(Zn, Hf) co-doped layered hexagonal AlN with 8.33% Zn and 8.33% Hf on the cation sites, layers held flat, in-plane lattice fixed to that of wurtzite (0001) at -3% biaxial strain, one Al<sub>40</sub>Zn<sub>4</sub>Hf<sub>4</sub>N<sub>48</sub> special quasirandom structure by r2SCAN (remark: not checked against measurements) => ΔE vs. wurtzite film 587.5 meV per formula unit
(Zn, Hf) co-doped layered hexagonal AlN with 16.7% Zn and 16.7% Hf on the cation sites, layers held flat, in-plane lattice fixed to that of wurtzite (0001) at +1% biaxial strain, one Al<sub>32</sub>Zn<sub>8</sub>Hf<sub>8</sub>N<sub>48</sub> special quasirandom structure by PBEsol (remark: not checked against measurements) => ΔE vs. wurtzite film 224.0 meV per formula unit